| Crystal | System | Theory | Remark | Result |
|---|---|---|---|---|
| reaction Mo(CH3NCH2)(N(CH3)2)3* → Mo(N(CH3)2)3* + CH3NCH2* on Si-terminated Mo3Si(110) | - | rev-vdW-DF2 | this method puts whole depositions too far uphill | reaction energy (each species adsorbed separately) -1.02 eV |
| a-SiO2 with an OH site density of 4.1 sites/nm² | reaction O-H* + HfCp(NMe2)3 → O-Hf(C5H5)(NMe2)2* + HNMe2 (HfCp(NMe2)3 = (cyclopentadienyl)tris(dimethylamido)hafnium) at a full inhibitor layer of 1,2,4-triazole (bound by triazole + OH* → C2H2N3* + H2O; 3.4 per nm²), 1.45 nm² cell | r2SCAN+rVV10 | not checked against measurements; one patch of a glass that a learned potential made; the slab has a lower form | reaction energy (from the separated reactants to the separated products) -0.09 eV |
| SiH2Cl2* dissociation to SiH2Cl* + Cl* over Si-terminated TiSi(210) (lattice constants b < c < a) | - | r2SCAN+rVV10//rev-vdW-DF2 | not checked against measurements | reaction energy (each species adsorbed separately) -0.29 eV |
| reaction Rh(chd)* + O* → Rh* + cyclo[CH(O)CHCH2CH2CHCH]* on Rh(211) | chd: 1,3-cyclohexadiene | rev-vdW-DF2 | this method puts whole depositions too far uphill | reaction energy (each species adsorbed separately) 1.35 eV |
| H/Si(001)-(2×1), H-covered everywhere but the reaction site | reaction GeH3* + H* → GeH2* + H2(g) (elimination from an adsorbed fragment; the group's H leaves with the other site's H) at neighbouring atoms of two dimers in one row (Si-GeH3 and Si-H), 2.36 nm² cell | rev-vdW-DF2//r2SCAN+rVV10 | not checked against measurements | reaction energy (to the separated products) 0.97 eV; reaction energy (to the adsorbed products, before desorption) 0.90 eV; desorption energy of the gaseous product 0.06 eV |
| the reaction MoCpN(CO)2* → MoCp(CO)2* + N* on Mo(110) | - | r2SCAN+rVV10//rev-vdW-DF2 | this method puts whole depositions too far uphill | reaction energy (each species adsorbed separately) 0.23 eV |
| reaction CHNC(CH3)NC* + O* → CNC(CH3)NC* + OH* on the Ru(10-15) surface | - | optB88-vdW//rev-vdW-DF2 | not checked against measurements | reaction energy (each species adsorbed separately) -0.06 eV |
| aminated m-HfO2(001) (3.8 μ-NH2 and 3.8 μ-OH per nm²) | reaction aniline → NHPh* + H* (by N-H scission), 1.06 nm² cell | ωB97M-V//r2SCAN+rVV10 | not checked against measurements; the slab has a lower form | reaction energy (from the separated reactants to the adsorbed products) -0.46 eV |